HSE06-D3(BJ)//r2SCAN+rVV10 gives tetrakis(dimethylamido)zirconium adsorbed on methylated amorphous SiO2 with 2.8 Si-CH3/nm² and 1.4 OH/nm² (model of SiOCH) (simulation cell cross-section 1.45 nm²) (remark: not checked against measurements; one patch of a glass that a learned potential made; the slab may have a lower form) an adsorption energy of the intact molecule, negative when bound of -1.28 eV.